Calculated properties

At the r2SCAN+rVV10 level, a free-standing (01-11) film of 6 cation layers cut from hexagonal (P-3m1) La2O3 (indexed on a 3.9 × 3.9 × 6.1 Å cell, 2×1 cell, with 3 × (O replaced by NH) on each face per 55 Å² cell) (remark: not checked against measurements) shows a cation layer 1–2 spacing change vs. bulk (layer 1 at surface, avg. of both sides) of -1.3 %, a cation layer 2–3 spacing change vs. bulk (layer 1 at surface, avg. of both sides) of 0.2 % and a cation layer 3–4 spacing change vs. bulk (layer 1 at surface, avg. of both sides) of -0.2 %.

According to B2GP-PLYP-D3(BJ)//ωB97X-D3(BJ), dissociative electron ionisation of isolated Ge(O)H2 to Ge(O)H⁺ + H + 2e⁻ (cation rearranged) (remark: not checked against measurements) has a thermochemical threshold Eth(0 K) of 8.51 eV.

At the LAK on r2SCAN geometries level, a Ga atom (bonded to 4 O; 3.49 Å from the defect) at an O vacancy holding one H (charge -1; as H on metal; the missing O was bonded to 2 Ga and 1 Zn; nearest metals Ga at 1.3 Å, Ga at 2.0 Å, Zn at 2.1 Å, Ga at 3.1 Å and Ga at 3.3 Å) in amorphous Ga-Zn oxide (Ga:Zn = 2:1) (remark: such values missed their lab check; a learned potential made the glass; metals trap two of the electrons, and in HSE06 such forms are almost never as stable as charge +1) shows a gallium-71 quadrupolar coupling C_Q of -9.9 MHz.

At the RPBE//r2SCAN+rVV10 level, the reaction O(surface) + 2 HCl(g) → 2 Cl(surface) + H2O(g) on initially clean monoclinic ZrO2(-111) with 6.8 O per nm² each replaced by 2 Cl (1.33 nm² surface cell) (remark: not checked against measurements; a rebuilt layer, which a real surface needn't reach) shows a ΔEr averaged over coverage from 0 to this value of -0.31 eV and a mean differential reaction energy over the coverage step from 5.3 per nm² to this coverage of 0.28 eV.

According to PBEsol on r2SCAN geometries, the model's 2 O atoms bonded to two Ti and two Zr in the monoclinic ZrO2(010) in a stack of m-phase ZrO2(010) film between TiN(001) contacts with 5.5 added oxygen atoms per square nanometer (remark: atoms' shifts narrowly missed their lab check; one small model of the interface; the shift's zero is unsure by a few tenths of an eV) has a mean initial-state O 1s chemical shift referenced to the average binding energy in monoclinic ZrO2(010) between 3 and 5.5 Å from the metal of 0.14 eV, a min. initial-state O 1s BE shift vs. the mean line in m-ZrO2(010) at 3–5.5 Å from the metal of 0.03 eV and a highest O 1s binding-energy shift in the initial-state approximation, referenced to the average 3–5.5 Å from the metal in monoclinic ZrO2(010) of 0.24 eV.

At the r2SCAN+rVV10//rev-vdW-DF2 level, the reaction Me-amd* → CH3NC(CH3)NCH2* + H* on Ir(111) (Me-amd: N,N'-dimethylacetamidinate) (remark: the same calculation in rev-vdW-DF2 missed its lab check) shows a barrier height from the adsorbed reactant to the transition state of 0.63 eV.

According to RPBE//rev-vdW-DF2, O2 on acac-precovered Ru(0001) (2.5 acac/nm²) (1.59 nm² cell, acac: acetylacetonate) (remark: the same calculation in rev-vdW-DF2 missed its lab check on clean surfaces; an adsorbed state may be short-lived) has a chemisorption or physisorption energy (negative if bound) of -1.49 eV.

At the RPBE//rev-vdW-DF2 level, the reaction Al(CH3)2* → Al(CH3)* + CH3* on Cu(111) (remark: this method puts whole depositions too far uphill) shows a ΔrE for separately adsorbed species of 0.44 eV.

At the harmonic transition-state theory on RPBE//rev-vdW-DF2 level, the reaction Al(CH3CH(CH2)CH3)(CH2CHCH2)* → Al(CH3CH(CH2)CH3)* + CH2CHCH2* on Al/Ir-terminated IrAl(110) shows a lg(k_fwd/s⁻¹) at 200 °C of 9.9, a lg(k_fwd/s⁻¹) at 300 °C of 10.4, a lg(k_fwd/s⁻¹) at 400 °C of 10.7 and a log10 kb (s⁻¹ per site, unit coverages) at 300 °C of 3.9.

According to RPBE-D3//r2SCAN+rVV10, SiMe3(NMe2) adsorbed on bare Cu2O(111) (coverage 0.81 per nm², intact) (remark: not checked against measurements; the surface is metastable, as it has a lower form) has an E_slab+ads − E_slab − E_ads,free of -1.94 eV.

At the HSE06 on r2SCAN geometries level, an O atom (bonded to 1 In, 1 Ga and 1 Zn; to 2 In, 1 Ga and 1 Zn without the defect; 2.54 Å from the defect) at an O vacancy holding two H (charge +2; as one H on metal and a hydroxyl; the missing O was bonded to 2 In and 1 Zn; nearest metals In at 2.0 Å, In at 2.3 Å, Zn at 2.7 Å, Ga at 3.4 Å and Ga at 3.6 Å) in amorphous InGaZnO4 (remark: such values missed their lab check; a learned potential made the glass; the structure isn't a minimum in HSE06) shows a C_Q(¹⁷O) of 4.09 MHz.

According to transition-state theory with Eckart tunneling on ωB97M-V//ωB97X-D3(BJ), the gas-phase protolysis RuF5 + N2H4 → Ru(NH2NH)F4 + HF (remark: this method missed its lab check on rates; in ωB97M-V at 300 °C it's limited by collisions, so only an upper bound; needs a change of spin, so may be far slower; overstated, as the saddle lies below the reactants) has a log10 of the reaction probability per collision (100 °C, quartet path, high-pressure limit) of 0.0, a log10 of the reaction probability per collision (200 °C, quartet path, high-pressure limit) of 0.0, a log10 of the reaction probability per collision (300 °C, quartet path, high-pressure limit) of 0.0 and a log10 of the reaction probability per collision (400 °C, quartet path, high-pressure limit) of 0.0.

According to r2SCAN-D4/SMD//B3LYP-D4, HF-assisted hydrolysis of the Si–N bond in the silicon nitride cluster model Si(NH2)2F-NHSiH3 in aqueous solution (3 added explicit waters, c(etchant) = 1 mol/L, along the associative path) (remark: this method missed its lab check; ωB97M-V's Si-N barriers are far below those from measured etch rates) has a Gibbs free energy barrier at 25 °C (largest rise from the reactants or any preceding minimum) of 25.4 kJ mol⁻¹ and a decadic logarithm of the Eyring–Polanyi rate per bond in s⁻¹ at 25 °C with etchant at 1 mol dm⁻³ of 8.3.

According to r2SCAN+rVV10, GaMe3 adsorbed on hydroxylated β-Ga2O3(010), with 5.8 terminal OH and 5.8 bridging OH per nm² (coverage 0.73 per nm², intact) has a net Bader charge of the adsorbate of -0.04 e and a vacuum level shift upon adsorption of 0.42 eV.

According to DFT (LDA), polar orthorhombic (Pca21) ZrO2 with Ca on 3.12% of the cation sites, compensating vacancies on 1.56% of the O sites and uncompensated vacancies on 1.56% of the O sites (stress-free, one quasi-random Zr31CaO62 cell, single domain, axis 1 the long one and 3 along the polarization as counted from fluorite) (remark: not checked against measurements) has a piezoelectric strain coefficient d33 of -4.3 pm/V, a piezoelectric strain coefficient d31 of 1.5 pm/V, a piezoelectric strain coefficient d32 of -3.3 pm/V, a piezoelectric strain coefficient d15 of -0.4 pm/V, a piezoelectric strain coefficient d24 of 10.3 pm/V and an effective piezoelectric coefficient d33,f of a clamped film along c of -4.95 pm/V.

At the DFT-PBEsol level, wurtzite-type Ga0.75Sc0.25N with boron substituted on 2.08% of the cation sites (relaxed lattice parameters and positions (zero stress), one Ga35Sc12BN48 SQS, no configurational averaging) (remark: not checked against measurements) shows a thickness-mode electromechanical coupling coefficient kt² of 6.9 %.

At the optB88-vdW//PBE0-D3(BJ) level, the gas-phase reaction Ti(CH3)2Cp2 → Ti(CH2)Cp2 + CH4 (remark: not checked against measurements) shows a molar reaction enthalpy at 298 K of 85.1 kJ mol⁻¹.

At the DFT (LDA) level, monoclinic HfO2 (P21/c) (polar-phase (111) in-plane lattice, ε∥ = +1%, this phase in its lowest-energy epitaxial orientation) (remark: not checked against measurements) shows an average clamped static dielectric constant of 18.4, a clamped static out-of-plane κ for a long axis about 55° and a 2-fold axis about 55° to the film normal, the normal lying in the obtuse angle of 19.5, a mean high-frequency relative permittivity of 5.17, an ε_min^S (static, smallest principal value) of 15.8, a second-largest principal static permittivity at constant strain of 19.1 and a largest principal low-frequency dielectric constant, clamped (fixed strain) of 20.3.

At the ωB97M-V/SMD//B3LYP-D4 level, the second intermediate in the aqueous cleavage of the Si-O bond of SiF3-OSi(NH2)3 (a cluster model of silicon oxynitride) by OH⁻ (3 further explicit waters, etchant at 1 mol/L, associative path; at this point: adduct) shows a Wiberg index of the scissile Si–O bond to the leaving group of 0.69, an IAO charge on the central Si atom of 1.99 e and a partial charge on the leaving oxygen from intrinsic atomic orbital analysis of -1.02 e.

At the LAK + Boltzmann transport level, D022 Al3Ti(112) with 16.4 O atoms per nm², deposited at random and annealed (ensemble average over 2 supercells, each 110 Å² in surface area) (remark: the same calculation in r2SCAN missed its lab check on pure metals) shows a complement of the specularity parameter, 1 - p (0 for specular scattering) of 0.839, a resistivity increase due to surface scattering times film thickness, per surface, for thick films, averaged over the direction of current flow of 21.20 μΩ cm nm, a resistivity increase due to surface scattering times film thickness, per surface, for thick films carrying current along [11-1] of 25.09 μΩ cm nm and a resistivity increase due to surface scattering times film thickness, per surface, for thick films carrying current along [1-10] of 17.30 μΩ cm nm.

At the RPBE//r2SCAN+rVV10 level, the reaction O-SiMe3* + GaMe3 → O-GaMe2* + SiMe4 (inhibitor's displacement; following O-H* + SiMe3(NMe2) → O-SiMe3* + HNMe2; the grafted Si is bonded to one O of the surface) on α-cristobalite SiO2(101) with 4.9 Q3 silanols (single Si-OH) per nm² (1.63 nm² surface cell) (remark: not checked against measurements) shows an activation barrier from the adsorbed state of 2.99 eV, an ETS − E(separated reactants) of 3.18 eV, an activation energy of the reverse reaction starting from the adsorbed products of 2.75 eV and an overall kinetic barrier for reaction and desorption (largest cumulative climb between any state and a later one) of 3.18 eV.

According to ωB97X-D3(BJ), gaseous GaMe(dmae) (name: (2-dimethylaminoethoxo)(methyl)gallium) has a Ga–C interatomic distance (central atom to ligand) of 2.001 Å, a distance between the gallium and oxygen atoms of 1.864 Å, a distance between the gallium and nitrogen atoms of 2.187 Å, a θ_C-Ga-N of 105 degrees, a θ_C-Ga-O of 112 degrees and a θ_N-Ga-O of 86 degrees.

According to harmonic transition-state theory on rev-vdW-DF2, the reaction Si2H6* → 2 SiH3* on Sc/Si-terminated ScSi(010) (axes c < a < b) (remark: this method missed its lab check on barriers; the barrier may be too low, as DFT didn't follow the whole path; an earlier saddle may be higher; the saddle is mainly another motion than the bond's breaking) has a lg(k_fwd/s⁻¹) at 200 °C of 8.1, a lg(k_fwd/s⁻¹) at 300 °C of 9.0, a lg(k_fwd/s⁻¹) at 400 °C of 9.7, a log10 kb (s⁻¹ per site, unit coverages) at 300 °C of 6.1 and a reactive sticking coefficient at 300 °C (log10) of 0.0.

At the rev-vdW-DF2 level, an ordered monolayer of the thiol C6H6S (R-SH → RS* + H*, R = phenyl, H* on a surface anion) on bare α-Al2O3(0001) (2.56 molecules per nm², 1 per cell) (remark: this kind of calculation missed its lab check) shows a monolayer thickness (top atom of the uncoated surface to top atom of the molecules, excluding H) of 4.0 Å.

According to DFT-r2SCAN, the W2N (fcc metal with ordered N in half of its octahedral holes)(001) / bcc W(110) junction (lower crystal first, 3:8 ratio of surface cells, max. strain 2.3%, 8° between close-packed directions of adjacent crystals) (remark: an idealized interface; a lower structure may exist) has a bottom W2N net charge per area (Bader partitioning) of -0.4 e/nm² and a Bader charge transfer per unit area, top W (positive when this W donates electrons) of 0.4 e/nm².

At the r2SCAN on HSE06 geometries level, O on a lattice site in C (Fd-3m) (charge -1, spin 1/2, about Cs symmetry, nucleus: C with 4 C at 1.54 to 1.55 Å, 2.51 Å from the atom with the most spin, mean of 2 alike) (remark: in a test radical the isotropic part was over 25% off the all-electron value) shows a carbon-13 contact hyperfine coupling of 18.9 MHz and a ¹³C anisotropic hyperfine parameter b (A∥ = a + 2b) of 1.53 MHz.

At the HSE06 ΔSCF level, an O atom (bonded to 2 Al at 1.79 to 1.83 Å and 1 Zn at 2.11 Å; 4.1 Å from the defect's centre; 0.6 Å into the amorphous Al2O3 from the interface) at an O vacancy with 2 N in place of 2 O beside it (charge +2; 1.2 Å into the amorphous Al2O3 from the interface) in a stack of amorphous Al2O3 on amorphous InGaZn4O7 (remark: atoms' shifts narrowly missed their lab check; one small model of the interface; includes a wider rearrangement of the stack) shows a defect-induced shift in the O 1s binding energy of the same atom of 1.67 eV.

According to DD-RSH-CAM, As on N's site in wurtzite GaN (P63mc) has a luminescence band width at room temperature for capture of an electron by the defect with charge +1 of 0.46 eV.

At the DFT-r2SCAN level, PtSnSr (Pnma) (geometry optimized at the r²SCAN level, axis convention b < a < c) shows an areal ballistic conductance for transport normal to the (111) plane of 0.335 ×10¹⁵ S/m².

At the r2SCAN-D4/SMD//B3LYP-D4 level, the aqueous cleavage of the Si-N bond of Si(NH2)3-N(CH3)SiH3 (a cluster model of SiCN) by HF with H3O⁺ (3 further explicit waters, etchant at 1 mol/L, its parts already together, associative path) (remark: this method missed its lab check; probably overstates the barrier, as another protonated group would leave first; a lower path may exist; ωB97M-V's Si-N barriers are far below those from measured etch rates) shows a Gibbs free energy barrier at 25 °C (largest rise from the reactants or any preceding minimum) of 42.7 kJ mol⁻¹ and a log₁₀(k_TST/s⁻¹) per bond (25 °C, [preassociated etchant] = 1 M) of 5.3.

According to harmonic transition-state theory on rev-vdW-DF2, the decomposition of adsorbed SiCl2I to adsorbed SiClI and adsorbed Cl on silicon-terminated HfSi(210) (indexed with b < c < a) (remark: this method missed its lab check on barriers) has a lg(k_fwd/s⁻¹) at 200 °C of 11.7, a lg(k_fwd/s⁻¹) at 300 °C of 11.9, a lg(k_fwd/s⁻¹) at 400 °C of 12.0 and a log10 kb (s⁻¹ per site, unit coverages) at 300 °C of 8.1.

At the rev-vdW-DF2 level, P on Te's site in free-standing monolayer 2H-WTe2 (remark: not checked against measurements) shows a formation energy when neutral (from black P and solid Te) of 0.41 eV.